Simulation summary

orthorhombic intermetallic NbPd2 in Immm, under an applied pressure of 3 GPa; DFT-LDA; near-Fermi-level density of states (DOS, window half-width ≈ 0.2 eV): 0.616 states/eV per atom; mean carrier speed at the Fermi energy: 5.516 10⁵ m/s
Co3Si in P63/mmc, -1.5% uniaxial strain along [1-100]; DFT-LDA; near-Fermi-level density of states (DOS, window half-width ≈ 0.2 eV): 1.099 states/eV per atom
hexagonal intermetallic Pd3Ir in P6_3/mmc; WC; near-Fermi-level density of states (DOS, window half-width ≈ 0.2 eV): 1.846 states/eV per atom
tetragonal intermetallic Pt2Ni2Ru3Rh in I4mm; MS0; near-Fermi-level density of states (DOS, window half-width ≈ 0.2 eV): 1.165 states/eV per atom
orthorhombic Na2H11PO8 in Pmn2_1, uniaxial [100] strain of +1.5%; r²SCAN+D3(BJ); lowest zone-center optical phonon frequency (negative if imaginary): 55.38 cm⁻¹
Tl2Sc2As2O in I4/mmm; HSE06 hybrid DFT (remark: doubtful: it includes the strain energy of another functional's geometry); enthalpy of formation: -1.33 eV per atom
Cs2LiFeCl6 in Fm-3m; evGW@r²SCAN (remark: not the ground state); calculated bandgap: 6.04 eV
cubic intermetallic NbCu7 in Fm-3m; HSE06 hybrid DFT (remark: doubtful); lowest zone-center optical phonon frequency (negative if imaginary): 69.33 cm⁻¹
monoclinic intermetallic Hf3Ta2Co2 in C2/m; SevenNet-0 (machine-learned potential); K_0: 142 GPa
orthorhombic HgCd2SeTe2 in Imm2, at the lattice parameters of Pb2HgSeTe2; r2SCAN meta-GGA (remark: doubtful: a control may not isolate what it is meant to, or may not be quite as described); near-Fermi-level density of states (DOS, window half-width ≈ 0.2 eV): 0.492 states/eV per atom
hexagonal intermetallic GdPd2In3 in P6/mmm; MGGAC; near-Fermi-level density of states (DOS, window half-width ≈ 0.2 eV): 0.416 states/eV per atom; spin polarization P close to the Fermi level: -9.55 %; largest local spin magnetic moment μ_spin: 6.923 Bohr magnetons
Y2Ni3MnGe4 in P-4m2; PBEsol+DMFT; long-time d-shell moment in the paramagnet (maximum over sites): 2.411 Bohr magnetons; maximum equal-time d-shell moment: 2.917 Bohr magnetons
tetragonal Sr2Pd3Sb4 (strontium palladium antimonide) in P-4m2; PBEsol+SOC; calculated bandgap: 0.00 eV
orthorhombic intermetallic Ta4CoNi in Cmme; r2SCAN meta-GGA; lattice parameter along the a axis: 4.905 Å; b lattice parameter: 8.701 Å; c: 8.668 Å; theoretical density: 15.11 g/cm³; ⟨d_NN⟩: 2.550 Å
tetragonal intermetallic Co3Mn2Ru2Ni in P-4m2; PBEsol+DMFT; long-time d-shell moment in the paramagnet (maximum over sites): 2.066 Bohr magnetons; maximum equal-time d-shell moment: 2.761 Bohr magnetons
triclinic intermetallic MnPd4 in P-1, uniaxial [010] strain of -0.5%; DFT (PBEsol); volume: 14.3 Å³ per atom